At the HSE06@PBE level, trigonal AlBN2 (P3m1, trigonal) shows a calculated band gap of 5.50 eV. According to HSE06@PBE, Li5AgCl6 (P-3m1) (-3% uniaxial strain along [1-100]) has a calculated band gap of 4.97 eV. At the rSCAN level, tetragonal Cd7S5Se2 (I-4m2, tetragonal) (+2.25% shear strain between [001] and [110]) shows a calculated band gap of 1.31 eV. According to DFT-PBE, Ti2RuNiSi2 (P21/m) has a calculated band gap of 0.00 eV. According to DFT-HSE06, InCrO3 (R3c) has a calculated band gap of 3.50 eV. At the DFT (LDA) level, orthorhombic potassium telluride K2Te3 (Pnma, orthorhombic) shows a calculated band gap of 0.53 eV. According to DFT-PBE, La2Co3 (Cmce) (+3% uniaxial strain along [100], other dimensions held) has a calculated band gap of 0.00 eV. According to GW (G₀W₀@LDA), cubic perovskite KTaO3 has a calculated band gap of 3.58 eV. When it is measured, the band gap is 3.5 eV (perovskite). According to B3LYP, tetragonal lead zirconium titanium oxide Pb3ZrTi2O9 (P4mm, tetragonal) has a calculated band gap of 3.43 eV. According to DFT (LDA), trigonal ordered WS0.75Se1.25 (P3m1, trigonal) (+2.25% uniaxial strain along [0001], other dimensions held) has a calculated band gap of 0.76 eV. According to GW (G₀W₀@PBE), h-BN has a calculated band gap of 4.92 eV. In experiments on it, the band gap is 5.95 eV (hexagonal). At the WC level, cubic Zr-Zn compound ZrZn3 (Pm-3m, cubic) shows a calculated band gap of 0.00 eV.